Simulation summary

- interstitial hydrogen near the interface of SiO2 with Si0.75Ge0.25(110) pseudomorphically strained to Si, Si0.75Ge0.25 side of interface 1, 0.3 Å in, coordinated by 2 Si when charged +1 and by 1 Si when charged -1: r²SCAN (remark: one site in one model; shallow levels aren't counted) stable charge state at the VBM of Si0.75Ge0.25 1 e, thermodynamically stable charge state at EF = E_CBM in Si0.75Ge0.25 -1 e